* ordered Mg₀.₂₅Zn₀.₇₅O (space group Cm), +3% axial strain in the [001] direction: DFT-PBE E_strain 4.020 meV atom⁻¹, axial stress under uniaxial loading (tensile positive) 3.642 GPa